Calculated properties

Q: What does HSE06 give for Li2LuInI6 (space group Fm-3m)?
A: The calculated E_g^dir is 2.889 eV.

Q: What does GFN1-xTB (tight binding) give for Al2GaAs3 (space group I-4m2) (+3% biaxial strain in the (110) plane)?
A: The volume per atom is 23.0 Å³/atom.

Task: estimate the LDA result for HfMn2 (space group P6_3/mmc) (+1% biaxial strain in the (11-20) plane).
Answer: density of electronic states g(E) within roughly 0.4 eV on either side of the Fermi level 1.279 states/eV per atom, energy relative to the unstrained structure 1.947 meV per atom and average of the two in-plane principal stresses (tension taken as positive) 2.346 GPa

Task: estimate the LAK result for TiTa2Nb3N6 (space group P3m1) (remark: doubtful: it includes the strain energy of another functional's geometry).
Answer: formation energy -1.30 eV per atom

Q: What does PBEsol give for YSc2Al3N6 (space group Amm2)?
A: The volume per atom is 10.6 Å³/atom.

Q: What does r2SCAN+D3(BJ) give for Hf3ZrS5Se3 (space group Cm) (+0.5% biaxial strain in the (100) plane)?
A: The volume per atom is 23.8 Å³/atom.

As measured, Gd2O3 (monoclinic, C2/m) has a shear modulus of 58 GPa (polycrystal, 293 K, zero porosity, read from graph). As measured, Gd2O3 (phase not stated) has a Young's modulus of 124 GPa (ceramic, containing about 2% Tb, sintered at 1500 C).
Q: What does SevenNet-l3i5 (machine-learned potential) give for Gd2O3 (space group P-4m2)?
A: The isotropic shear modulus μ (Hill approximation) is 41.83 GPa, the aggregate Young's modulus Y (VRH) is 111.5 GPa, the elastic modulus C11 is 187.2 GPa, the elastic modulus C12 is 102.0 GPa, the elastic modulus C13 is 59.24 GPa and the elastic modulus C33 is 186.2 GPa.

Q: What does HSE06@PBE give for a sheet of MgZnCl4?
A: The ionization energy is 9.01 eV.